Computed values

[r2SCAN+U] VO [C2/m]: magnetic moment per atom = 0.00 μB/atom
[r2SCAN+U+rVV10] tin vanadium oxide Sn₂VO₅ [C2/m] (remark: the magnetic order is undecided): magnetic moment per atom = 0.30 μB/atom
[r2SCAN] scandium boride ScB [I4₁/amd]: magnetic moment per atom = 0.00 μB/atom
[r2SCAN] lanthanum manganese iridium nitride La₂MnIrN₄ [P2₁/c]: magnetic moment per atom = 0.00 μB/atom